DFT results

Within PBE, In on the Cd site (site 2 of 4) in monoclinic Cd₄SeTe₃ [Pm] (1/16 substitution) (remark: doubtful: it includes the strain energy of another functional's geometry) is found to have a substitutional energy of 0.7 eV.
Cl substituting for Se in Mg2SSe [P-4m2] (1 in 8) was studied in PBEsol+D3(BJ) (remark: doubtful: it includes the strain energy of another functional's geometry), where its substitutional energy equals 0.9 eV.
Within vdW-DF-cx, As on the Se site (site 1 of 3) in trigonal InGa₃Se₃S [P3m1] (1/12 substitution) (remark: doubtful: it includes the strain energy of another functional's geometry) is found to have a substitutional energy of 1.5 eV.
Pb substituting for Al (site 8 of 8) in Al8Se7S [Cm] (1 in 16) was studied in r²SCAN (remark: doubtful: it includes the strain energy of another functional's geometry), where its substitutional energy equals 2.2 eV.
P on the Ge site in monoclinic GeSi₇ [Pm] (1/4 substitution) was studied in LDA (remark: doubtful: it includes the strain energy of another functional's geometry), where its substitutional energy equals 0.1 eV.
Within MACE-MPA-0 (machine-learned potential), Zr substituting for Ti in Ag2CdTiO4 [P-3m1] (1 in 4) is found to have a substitutional energy of -0.7 eV.
Within PET-OMat-S (machine-learned potential), As on the Ge site (site 2 of 3) in orthorhombic W₄Ge₃Si₅ [Amm2] (1/6 substitution) is found to have a substitutional energy of 0.4 eV.
Se on the N site in willemite-II silicon nitride (1/16 substitution) was studied in PBE (remark: doubtful), where its substitutional energy equals 6.3 eV.
Cd on the In site in rhombohedral InCu₃O₂ [R3̄m] (1/4 substitution) was studied in PBEsol, where its substitutional energy equals 0.4 eV.
Zn at a substitutional site in a sheet of phosphorus (1/32 substitution) was studied in MACE-MPA-0 (machine-learned potential), where its substitutional energy equals 0.2 eV.
Within BLYP, Sr substituting for Ba in Ba3P [P-31m] (1 in 18) (remark: doubtful: it includes the strain energy of another functional's geometry) is found to have a substitutional energy of -0.1 eV.
Within PET-OMat-S (machine-learned potential), Hf on the Sc site in trigonal YSc₂N₃ [P3̄m1] (1/8 substitution) is found to have a substitutional energy of -0.6 eV.
Zn substituting for Cd in MgCdSn2O6 [R3] (1 in 4) was studied in LDA (remark: doubtful: it includes the strain energy of another functional's geometry), where its substitutional energy equals -0.5 eV.
Sn substituting for Sb (site 2 of 2) in Sb4Se3Te3 [P-1] (1 in 12) was studied in rev-vdW-DF2, where its substitutional energy equals -0.2 eV.
Zn substituting for Al in MoAlB [C2/c] (1 in 10) was studied in r²SCAN (remark: doubtful: it includes the strain energy of another functional's geometry), where its substitutional energy equals 0.5 eV.
Within PBEsol, O on the N site in w-boron nitride [P6₃mc] (1/18 substitution) (remark: doubtful: it includes the strain energy of another functional's geometry) is found to have a substitutional energy of 3.3 eV.